DFT results

We ran HSE06 at r2SCAN's lattice on a defect pair of an O interstitial and a S-for-O substitution in quartz (silica) (#154) (q = 0, point group C1) and found that its oxygen–silicon bond distance in the defect center is 1.626 angstrom.